HSE06 predicts that CuO₈S₂Sn (P1̄, triclinic) has a calculated VBM–CBM gap of 3.89 eV.

HSE06 gives F₃₀SSr₇Y₆ (R3̄, rhombohedral) a calculated VBM–CBM gap of 6.75 eV.

HSE06 gives K₅O₅Pa (C2/m, monoclinic) a calculated VBM–CBM gap of 3.57 eV.

HSE06 gives Cl₄Cs₂Pb (I4/mmm, tetragonal) a calculated VBM–CBM gap of 3.29 eV.

HSE06 gives As₃BiY₄ (P6₃/mmc, hexagonal) a calculated VBM–CBM gap of 0.00 eV.

r2SCAN gives Mg4AuIn2 (I4/mmm) a calculated VBM–CBM gap of 0.00 eV.

HSE06 gives CaY2SnO6 (R3) a calculated VBM–CBM gap of 5.28 eV.

HSE06 gives GeS (P2₁/m, monoclinic) a calculated VBM–CBM gap of 0.46 eV. In the lab, GeS (Pnma) shows a band gap of 1.65 eV.

HSE06 gives Sr2YWO6 (P21/c) a calculated VBM–CBM gap of 1.06 eV.

HSE06 gives Eu₂NbO₇Sc (Imma, orthorhombic) a calculated VBM–CBM gap of 2.61 eV.

HSE06 predicts that Ca2SmTaO6 (Pc) (remark: 4f levels left out) has a calculated VBM–CBM gap of 6.06 eV.

HSE06 gives EuF₇Na₃ (Cm, monoclinic) a calculated VBM–CBM gap of 1.21 eV.

HSE06 gives Cs2Li2CeO4 (C2/m) a calculated VBM–CBM gap of 4.10 eV.

r2SCAN predicts that Au₈Cu₆Ga (R3̄, rhombohedral) has a calculated VBM–CBM gap of 0.00 eV.

r2SCAN+U gives Cl₄Co₅Mo₄Na₂O₁₆ (P1̄, triclinic) a calculated VBM–CBM gap of 2.80 eV.

HSE06 predicts that Br₆Cs₂FeSn (Immm, orthorhombic) has a calculated VBM–CBM gap of 2.63 eV.

r2SCAN gives AsBi₂Mg₆N (Fm3̄m, cubic) a calculated VBM–CBM gap of 0.70 eV.

HSE06 predicts that EuF₇Hf (P2₁, monoclinic) has a calculated VBM–CBM gap of 5.11 eV.

r2SCAN+rVV10 predicts that PaPdS₃Tl (Cmcm, orthorhombic) has a calculated VBM–CBM gap of 0.67 eV.

HSE06 predicts that CrCuHfS₄ (Imma, orthorhombic) has a calculated VBM–CBM gap of 1.11 eV.

HSE06 gives CaLu2O4 (Pnma) a calculated VBM–CBM gap of 5.35 eV.

r2SCAN gives TiZn₃Zr₄ (P4/mmm, tetragonal) a calculated VBM–CBM gap of 0.00 eV.

HSE06 predicts that Ag₂Ca₆NS (P2₁/c, monoclinic) has a calculated VBM–CBM gap of 0.00 eV.

r2SCAN gives FeGaMn (I4mm, tetragonal) a calculated VBM–CBM gap of 0.00 eV.